DFT (LDA) run on Li2NbF6 (P312) (remark: doubtful: it includes the strain energy of another functional's geometry) finished: enthalpy of formation = -3.1 eV/atom
hybrid DFT (HSE06) run on AuIr3Y4 (No. 123) (remark: doubtful: it includes the strain energy of another functional's geometry) finished: enthalpy of formation = -1.0 eV/atom